When vacancy-compensated Ho-doped Pca2₁ Hf₀.₅Zr₀.₅O₂, Ho on 18.8% of cation sites and vacancies on 4.69% of O sites (zero stress, one Hf₁₃Zr₁₃Ho₆O₆₁ special quasirandom structure (SQS)) is calculated with r2SCAN+rVV10 (remark: not checked against measurements; the polar phase is strongly distorted; a more distorted form of the stress-free polar phase is lower), the a-axis lattice constant is 5.234 Å, the b-axis lattice parameter is 5.126 Å and the unit-cell parameter c is 5.132 Å.
We ran PBEsol on the planar-constrained layered hexagonal phase of AlN with 8.33% of the cations replaced by Si and 8.33% of the anions by C (zero stress, one Al₄₄Si₄C₄N₄₄ special quasirandom structure (SQS)) (remark: not checked against measurements) and found that its a-axis lattice constant is 3.290 Å and its unit-cell parameter c is 4.187 Å.